Simulation summary

r2SCAN ΔSCF run on gallium zinc oxide (amorphous, 1 Ga per 1 Zn), O atom (of a hydroxyl; neighbours Ga at 1.87 Å (which has 4 O), Zn at 2.04 Å (4 O); H at 0.967 Å; 0.97 Å from the defect) at an O vacancy holding two H (charge +2; as one H on metal and a hydroxyl; the missing O was bonded to 2 Ga and 1 Zn; nearest metals Zn at 1.7 Å, Ga at 1.8 Å, Ga at 3.0 Å, Ga at 3.1 Å and Ga at 3.6 Å) (remark: a learned potential made the glass; includes a lasting rearrangement of the glass; without the cell's charged background, about 0.2 eV higher per unit of positive charge) finished: O 1s XPS binding energy shift vs. the mean over O atoms in the defect-free film = 1.57 eV